With PBE, we obtain for La$_{2}$AsN in P4/mmm, tetragonal a mixing energy relative to LaN and LaAs in the Fm-3m structure of 366.4 meV atom⁻¹.